Calculated properties

[DFT-r2SCAN] Mn₅Ge (Amm2): elastic shear modulus = 44 GPa, elastic modulus = 111 GPa